Computed values

| Crystal | Symmetry | System | Theory | Remark | Result |
|---|---|---|---|---|---|
| LaCl3(10-10) | - | reaction La(OCH3)3* → La vacancy + La(OCH3)3(g) at a top La atom (originally bonded to 8 Cl), 1.96 nm² cell | r2SCAN+rVV10 | not checked against measurements; a state may be metastable | etch product desorption energy 5.12 eV |
| Ni interstitial in a-In$_2$O$_3$ | - | cell average, taking the minimum-energy configuration from each cell | r²SCAN | not checked against measurements; a learned potential made the glass; charge or spin leaves the guest in some cells; an electronic state is unsure; a charge between them is left out, as it didn't stay on the guest; inside a band | transition level (+2/-1) above E$_v$ 1.51 eV |
| SiO$_2$/Si(001) (model 3) | - | Si dangling bond (backed by three Si, a centre of the Pb family) with added Br near the interface, at a depth of 0.9 Å in the Si from interface 1 | HSE06 | one site in one model | total spin moment in charge state 0 0.00 Bohr magnetons; d$_{min}$ of the Br atom (bond to Si, q = 0) 2.232 angstrom; partial charge of the bromine atom from intrinsic atomic orbitals, charge state 0 -0.19 e |
| hydroxylated anatase TiO$_2$(001) at a terminal OH coverage of 4.7 nm⁻² | - | C atom (bonded to H and 2 C; one of 5 alike) of intact adsorbed aniline, 0.78 nm⁻² coverage | PBEsol ΔSCF on r2SCAN+rVV10 geometries | not checked against measurements; the real surface's full reconstruction is left out | C 1s binding energy shift referenced to the C bonded to H and 2 C in gas-phase C6H5NH2, average of 5 such atoms -0.06 eV |
| amorphous C$_{96}$H$_{54}$ (a-C:H, [H] = 36 at.%) | - | reaction C-C + HBr → C-Br + H-C of one molecule with one C-C bond, at one 1.58 Å bond picked for a low transition state, with the attacked C bonded to 1 H and 2 C, and the leaving C to 4 C at angles of 91°, 113° and 133° to the bond | PBE0-D3(BJ) on r2SCAN+rVV10 geometries | not checked against measurements; the glass is a bond-switching model | energy of the pre-reaction complex relative to the gas-phase molecule and the bare glass -0.51 eV |
| zircon-type HfSiO$_4$ | - | Si-Ti pair (Si$_{Hf}$–Ti$_{Hf}$), charge +1, spin 1/2, about C1 symmetry, nucleus: O with 2 Si at 1.65 to 1.72 Å, 2.68 Å from the atom with the most spin | HSE06 | - | p contribution to the site's PAW-sphere spin magnetisation 0.036 electrons |
| *CH$_2$NH → *CH$_2$N + *H on NiAl(100) (Al-terminated) | - | - | harmonic transition-state theory on optB88-vdW//rev-vdW-DF2 | the same calculation in rev-vdW-DF2 missed its lab check on barriers | log10 of the forward rate coefficient in s⁻¹ at 200 °C -3.9; log10 of the forward rate coefficient in s⁻¹ at 300 °C -0.8; log10 of the forward rate coefficient in s⁻¹ at 400 °C 1.3; 300 °C reverse rate constant per site at unit coverages, log10(k/s⁻¹) -0.1; log10 of the reactive sticking coefficient at 300 °C 0.0 |
| cubic Si | Fd$\bar{3}$m | substitutional Cd on the Si site at the 90° Shockley partial dislocation, Burgers vector 1/6⟨112⟩, line along ⟨110⟩, glide plane (111), core structure: glide set, with the single-period reconstruction, one defect per 15.4 Å of line | dielectric-dependent r2SCAN hybrid on r2SCAN geometries | the same calculation in r2SCAN missed its lab check | segregation energy from the bulk (charge state -1) to the dislocation core (charge state 0), Fermi level at mid-gap, sign chosen so that positive means attraction 1.30 eV |
| 4H-SiC(0001), with one H on each top Si atom | - | etch step (*C)3Si• + NF3(g) → (*C)3SiF + NF2(g) (the dangling bond taking F from NF3), 0.98 nm² cell | transition-state theory on HSE06-D3(BJ)//r2SCAN+rVV10 with a ωB97M-V cluster correction | r2SCAN+rVV10 missed its lab check on barriers; on the hexagonally stacked one of this polytype's two terraces; semilocal DFT tends to lower or remove radicals' barriers | log10 of the reaction rate per free site in s⁻¹ from the gas phase at 1 Torr and 25 °C -0.6; log10 of the reaction rate per free site in s⁻¹ from the gas phase at 1 Torr and 250 °C 0.9; log10 of the reaction rate per free site in s⁻¹ from the gas phase at 1 Torr and 600 °C 1.9; log10(k/s⁻¹) for barrier crossing from the adsorbed state at 25 °C 8.1 |
| InGaZnO4 | P2/m | Mg on Zn's site next to W on In's site, Ga and Zn ordered in rows, charge +2, spin 1/2, on the In site with 6 O at a mean 2.19 Å, about C1 symmetry, nucleus: Zn with 4 O at 1.96 to 2.06 Å, 3.57 Å from the atom with the most spin | HSE06 | sensitive to the k-mesh; the isotropic part lacks core polarization | ⁶⁷Zn HFC tensor eigenvalue of least magnitude 3.94 MHz; intermediate-magnitude principal value of the ⁶⁷Zn hyperfine tensor 3.98 MHz; largest-magnitude principal value of the ⁶⁷Zn hyperfine tensor 4.80 MHz |
| amorphous In-Ga-Zn-O (In:Ga:Zn = 4:1:1) | - | In atom (bonded to 6 O; 3.70 Å from the defect) at interstitial H (charge +1; as a hydroxyl; nearest metals In at 2.4 Å, In at 2.6 Å, In at 2.7 Å, Ga at 2.8 Å and Ga at 2.8 Å) | r²SCAN | not checked against measurements; a learned potential made the glass; includes a lasting rearrangement of the glass; without the cell's charged background, about 0.2 eV higher per unit of positive charge; with the core hole its sign may differ | In 1s BE shift (initial state only) vs. mean In BE of the defect-free film -0.03 eV; change in the atom's initial-state In 1s binding energy on introducing the defect 0.07 eV |
| SiH(CH$_3$)$_3$* dissociation to SiH(CH$_3$)$_2$* + CH$_3$* on Ru(0001) with 2.5 acac/nm² preadsorbed | - | 1.59 nm² cell, acac: acetylacetonate | rev-vdW-DF2 | this method missed its lab check on clean surfaces' barriers; the saddle has no imaginary mode on a rigid slab; any barrier to entering the layer is left out; DFT didn't follow the whole path; an earlier saddle may be higher | E$_{TS}$ relative to the gas-phase reactant 0.28 eV |